orthorhombic Hf0.5Zr0.5O2 between TiN(111) electrodes with 5.6 more O per nm², Ti atom (bonded to 5 N at 2.04 to 2.15 Å and 1 O at 2.23 Å; bonded to the added O; 2.3 Å into the electrode from the electrode's outer plane that the polarization points towards) at O on N's site (3.5 Å into the electrode from the electrode's outer plane that the polarization points towards) in a stack | r²SCAN (remark: one small model of the interface; the oxide has a head-to-head domain wall) | ground-state atoms-in-molecules (AIM) charge on Ti: 1.79 e
TiSi<sub>2</sub>(001) (Strukturbericht C54, clean surface), surface Ti atom (bonded to H and 8 Si, and to Si of the adsorbate; 0.1 Å below the adsorbate-free surface's top heavy atom) beside intact adsorbed SiH2(NHtBu)2, coverage 0.64 per nm² | r2SCAN on r2SCAN+rVV10 geometries (remark: the thin slab distorts; the surface is metastable, as it has a lower form; at best metastable, as a reacted form is lower) | initial-state Bader charge of Ti (no core hole): 1.27 e | final-state partial charge on Ti from Bader analysis, including the charge of the core hole: 0.86 e
bare, unpassivated (101) surface of the anatase polymorph of TiO<sub>2</sub>, surface Ti atom (bonded to 5 O, and to N of the adsorbate; 0.7 Å below the adsorbate-free surface's top heavy atom) beside the adsorbed product of the step Hf(NMe2)3* → Hf(NMe2)2* + NMe2* (earlier: Hf(NMe2)4 dissociates at its bond to NMe2), coverage 0.86 per nm² | r2SCAN on r2SCAN+rVV10 geometries (remark: the product may have lower forms) | initial-state Bader charge of Ti (no core hole): 2.25 e
bare Ti(0001), surface Ti atom (bonded to H and 9 Ti; level with the adsorbate-free surface's top heavy atom; one of 2 alike) beside the adsorbed product of the step N2H4 → NHNH2* + H* (N2H4 dissociates at a bond to H), coverage 0.84 per nm² | r2SCAN on r2SCAN+rVV10 geometries (remark: the product may have lower forms) | initial-state Bader charge of Ti (no core hole): -0.04 e | final-state partial charge on Ti from Bader analysis, including the charge of the core hole: -0.58 e | full span of initial-state Ti 2p3/2 XPS shifts within the set of like atoms (highest − lowest): 0.06 eV